Computed values

1. gas-phase Rh(hfac)(CO)<sub>2</sub> + CH<sub>4</sub> oxidative addition yielding RhH(hfac)(CH<sub>3</sub>)(CO)<sub>2</sub>, hfac: hexafluoroacetylacetonate: ωB97X-D3(BJ) entropy of reaction at 298 K and 1 bar -127.0 J/(mol K), ZPE contribution to the enthalpy of reaction 1.8 kJ/mol
2. ordered Hf<sub>0.5</sub>Zr<sub>0.5</sub>O<sub>2</sub> (No. 7), Al substitutional on Zr paired with a Si substitutional on Hf, polar orthorhombic phase, Hf and Zr in alternate (001) planes, charge 0, spin 1/2, about C1 symmetry, nucleus: Al with 6 O at 1.91 to 2.12 Å, part of the defect, 4.34 Å from the atom with the most spin: HSE06 (remark: a lower, rearranged state exists; the isotropic part lacks core polarization) isotropic ²⁷Al HFCC -0.20 MHz, ²⁷Al anisotropic hyperfine constant b (A∥ = a + 2b) 0.22 MHz
3. amorphous InGaZnO_x (In/Ga/Zn molar ratio 1/3/6), O atom (bonded to 4 Zn; 2.52 Å from the defect) at an O vacancy (charge 0; the missing O was bonded to 1 Ga and 2 Zn; nearest metals Zn at 1.3 Å, Ga at 1.6 Å, Ga at 2.8 Å, Zn at 2.9 Å and Zn at 3.4 Å): HSE06 on r2SCAN geometries (remark: such values missed their lab check; a learned potential made the glass) ¹⁷O NMR quadrupolar coupling parameter C_Q 2.35 MHz
4. gaseous MoH2Cl4, name: tetrachlorodihydridomolybdenum: binary-encounter-Bethe (BEB) theory on G0W0 levels//ωB97X-D3(BJ) (remark: not checked against measurements) 12 eV total electron ionisation (EI) cross-section 0.379 Å², 15 eV total electron ionisation (EI) cross-section 2.82 Å², 20 eV total electron ionisation (EI) cross-section 7.87 Å², 30 eV total electron ionisation (EI) cross-section 14.2 Å², 50 eV total electron ionisation (EI) cross-section 18.9 Å², 70 eV total electron ionisation (EI) cross-section 19.7 Å²
5. the gas-phase ligand exchange RhCl3 + SiH2Cl2 → RhHCl2 + SiHCl3: transition-state theory with Eckart tunneling on PBE0-D3(BJ)//ωB97X-D3(BJ) (remark: not checked against measurements; in ωB97M-V at 300 °C it's limited by collisions, so only an upper bound; a ground state's spin is unsure; needs a change of spin, so may be far slower; overstated, as the saddle lies below the reactants; a second search found a slower path, over a saddle) log10 of the high-pressure-limit rate constant (cm³ molecule⁻¹ s⁻¹) for the singlet pathway at 100 °C -9.6, log10 of the high-pressure-limit rate constant (cm³ molecule⁻¹ s⁻¹) for the singlet pathway at 200 °C -9.5, log10 of the high-pressure-limit rate constant (cm³ molecule⁻¹ s⁻¹) for the singlet pathway at 300 °C -9.5, log10 of the high-pressure-limit rate constant (cm³ molecule⁻¹ s⁻¹) for the singlet pathway at 400 °C -9.6
6. a 5-atom Ni cluster on Si(111), with one CH3 on each top Si atom, lowest flat-lying form: r2SCAN+rVV10 (remark: an atom lies within the surface; the lowest form lies wholly beneath the top layer; the flat form isn't level) shortest bond length to surface Si 2.24 Å, cluster/support interaction energy with the isolated cluster kept at its adsorbed geometry (positive for attraction) 15.97 eV
7. the reaction OH* → H* + O* on Si-terminated Mo3Si(110) precovered with 11.8 O per nm², 1.35 nm² cell: harmonic transition-state theory on rev-vdW-DF2 (remark: this method missed its lab check on clean surfaces' barriers; the surface itself rearranges; the layer has a lower arrangement that the search missed; the layer rearranges into a higher form than its reference, and a lower one may exist) log10 of the rate constant of the forward reaction in s⁻¹ at 200 °C -1.3, log10 of the rate constant of the forward reaction in s⁻¹ at 300 °C 1.1, log10 of the rate constant of the forward reaction in s⁻¹ at 400 °C 2.8
8. the third transition state in the aqueous cleavage of the Si-Si bond of SiH(OSiH3)(SiH3)-SiH3 (a cluster model of silicon's native oxide) by OH⁻ with N(CH3)4⁺, 3 further explicit waters, etchant at 1 mol/L, its parts already together, associative path; at this point: H transfer: ωB97M-V/SMD//B3LYP-D4 intrinsic atomic orbital partial charge on the central silicon atom 1.18 e, leaving-silicon IAO charge -0.09 e
9. Ag (Fm-3m), Li migration by the vacancy mechanism, on Ag's site, paired with a vacancy of Ag: optB86b-vdW on r2SCAN geometries (remark: not checked against measurements) migration barrier in all three dimensions 0.61 eV, maximum saddle-point energy of the dopant-moving jumps, with the lowest dopant–vacancy pair as zero 0.31 eV, vacancy–solute binding energy, positive for attraction 0.00 eV
10. amorphous In2O3, In atom (bonded to 6 O; 3.90 Å from the defect) at interstitial H (charge +1; as a hydroxyl; nearest metals In at 2.4 Å, In at 2.7 Å, In at 2.8 Å, In at 2.9 Å and In at 3.7 Å): LAK on r2SCAN geometries (remark: such values missed their lab check, which had only other elements; a learned potential made the glass; the sign means little, as η is near 1) C_Q(¹¹⁵In) -249 MHz
11. V_O in amorphous In-Zn-O (In:Zn = 5:1 at. ratio), 174-atom model no. 5, E<sub>F</sub> = E<sub>CBM</sub>, chemical potential from ½O<sub>2</sub>: HSE06 (relaxed in HSE06) (remark: a learned potential made the glass; not checked against measurements; corrected for the glass's own relaxation) ΔE<sub>f</sub> of the most stable configuration among the sites, q = +2 1.14 eV
12. rhombohedral LaAlO<sub>3</sub>, Cu substitutional on Al, total magnetic moment 1 μB for q = -1 and 0 μB for q = -2: r2SCAN + one-dimensional multiphonon theory with HSE06 coupling (remark: such values missed their lab check badly, and real capture can be far faster) direct non-radiative multiphonon capture cross-section for electrons at 300 K, defect initially in charge state -1 5.4e-17 cm²
13. free-standing monolayer phosphorene with an Cr adatom: r2SCAN+rVV10 + SOC (remark: depends on the cell's size; the same atoms are lower as another defect; such values missed their lab check) E(0/-1) - E<sub>VBM</sub> 1.24 eV, E<sub>CBM</sub> - E(0/-1) -0.21 eV, Fermi-level position of the 0/-1 charge-state transition, with the vacuum level as zero -3.95 eV
14. bare TiN(100) surface, N atom (bonded to 2 C and Sn, and to Ti of the surface) of intact adsorbed Sn(NMe2)4, surface concentration Γ = 0.86 nm⁻²: r2SCAN ΔSCF on r2SCAN+rVV10 geometries (remark: its lab check passed, but had no case like this; at best metastable, as a reacted form is lower) binding energy of the N 1s photoemission line (zero at the Fermi level, calibrated using one measured line) 399.72 eV, N 1s CLS relative to the substrate component 2.50 eV, initial-state contribution to the N 1s core-level shift relative to the substrate peak 1.83 eV, screening component of the substrate-referenced nitrogen 1s binding-energy shift 0.67 eV
15. Ge(111), with one H on each top Ge atom, etch step (*Ge)GeHCl2 + H2O(g) → *GeH + GeHCl2(OH)(g) (H2O breaking the last Ge-Ge back bond), 1.25 nm² cell: HSE06-D3(BJ)//r2SCAN+rVV10 with a ωB97M-V cluster correction (remark: not checked against measurements) adsorption energy E<sub>ads</sub> before reaction (negative = exothermic) -0.23 eV, overall reaction energy (isolated reactants to isolated products) 0.57 eV, adsorbed product complex energy with respect to the isolated reactants 0.23 eV, desorption energy of the gas-phase product 0.34 eV
16. nitrogen vacancy with an added fluorine atom near the interface of Al<sub>2</sub>O<sub>3</sub> deposited on Al<sub>0.25</sub>Ga<sub>0.75</sub>N(0001), at a depth of 4.0 Å in Al<sub>0.25</sub>Ga<sub>0.75</sub>N, measured from interface 1 between its Ga face (0001) and Al<sub>2</sub>O<sub>3</sub>: HSE06 (remark: one site in one model) net spin moment of the cell at charge 0 0.00 μ_B, shortest bond length of the F atom, to Al, charge state 0 1.778 Å, intrinsic atomic orbital charge, F atom, q = 0 -0.48 e
17. rs-ZnO with 4.17 cation% Mn, relaxed lattice parameters and positions (zero stress), one Zn<sub>46</sub>Mn<sub>2</sub>O<sub>48</sub> SQS, no configurational averaging: r²SCAN (remark: the same calculation in r2SCAN+rVV10 missed its lab check) total energy difference with respect to the wurtzite phase 197.5 meV per formula unit
18. cubic ordered Ga<sub>0.25</sub>Al<sub>0.75</sub>P (No. 215), Re substitutional on Al, ordered alloy, chemical potentials referenced to the elemental phases: rev-vdW-DF2 with HSE06 band edges (remark: not checked against measurements) formation energy ΔE<sub>f</sub> with the Fermi level at the center of the bandgap 3.44 eV, most stable charge state with the Fermi level at midgap 0.00 e
19. Ru(NH<sub>2</sub>)F<sub>4</sub> + NH<sub>3</sub> → Ru(NH<sub>2</sub>)<sub>2</sub>F<sub>3</sub> + HF TS (protolysis, gas phase), on the S = 1/2 spin surface: ωB97X-D3(BJ) imaginary frequency magnitude 657 1/cm, Hirshfeld partial charge summed over the first reactant's atoms -0.16 e, total spin population on the atoms of the first reactant 1.00
20. (0001) surface of β-Si<sub>3</sub>N<sub>4</sub> bearing 6.0 NH<sub>2</sub> and 6.0 NH per square nanometer, band of the bend of NH bonded to two Si (the highest in wavenumber of 3 such; one mode per cell) at the reacting site after the step N-HfCl3* + NH3 → N-HfCl2(NH2)* + HCl (earlier: HfCl4 binds at N-H and loses Cl as HCl), cell covering 1.5 square nanometres: r2SCAN+rVV10 (remark: not checked against measurements; the product may have lower forms) infrared intensity I<sub>⊥</sub> (per cell, field perpendicular to the surface plane) 0.0 km/mol
21. tetragonal ZrSiO<sub>4</sub> (No. 141), Al substitutional on Si paired with an interstitial H atom, charge 0, atom: Al with 4 O at 1.70 to 1.80 Å, part of the defect: r2SCAN ΔSCF (remark: such values missed their lab check, which had only other elements) Al 2p XPS chemical shift vs. Al on the Si site (q = -1) 0.79 eV, Al 2p initial-state CLS vs. Al_Si (q = -1) 0.74 eV, core-hole screening contribution to the Al 2p binding-energy shift with respect to substitutional Al_Si with charge -1 0.05 eV
22. zinc blende InP (No. 216), Be substitutional on In paired with a Se substitutional on P, net charge 0 e: r²SCAN average net Bader charge of 3 phosphorus atoms at a distance of 2.8 Å from the defect centre -1.07 e, average net Bader charge of 3 indium atoms at a distance of 3.4 Å from the defect centre 0.85 e, average net Bader charge of 5 indium atoms at a distance of 4.2 Å from the defect centre 0.82 e, average net Bader charge of 3 indium atoms at a distance of 5.0 Å from the defect centre 0.82 e, average net Bader charge of 2 phosphorus atoms at a distance of 5.4 Å from the defect centre -0.82 e
23. amorphous In-Ga-O with In:Ga = 1:5, O atom (neighbours Ga at 1.82 Å (which has 4 O), Ga at 1.83 Å (4 O), Ga at 2.08 Å (3 O); 3.13 Å from the defect) at an O vacancy holding one H (charge -1; as H on metal; the missing O was bonded to 4 Ga; nearest metals Ga at 1.4 Å, Ga at 1.8 Å, Ga at 2.3 Å, Ga at 2.5 Å and Ga at 3.3 Å): HSE06 on r2SCAN geometries (remark: such values missed their lab check; a learned potential made the glass; it may ionize in a larger cell; metals trap two of the electrons, and in HSE06 such forms are almost never as stable as charge +1; the sign means little, as η is near 1) ¹⁷O NMR quadrupolar coupling parameter C_Q 5.46 MHz, quadrupolar asymmetry 0.88
24. wurtzite GaN, Rh substitutional on Ga, charge 0, spin 1, about C3v symmetry, nucleus: Rh with 4 N at 1.99 to 2.07 Å, part of the defect and with the most spin: PBEsol on HSE06 geometries (remark: transition-metal guests' couplings missed their lab check; the orbital term is left out, and may be large) A<sub>iso</sub>(¹⁰³Rh) 21.9 MHz, anisotropic ¹⁰³Rh hyperfine constant b (A∥ = a + 2b) 14.9 MHz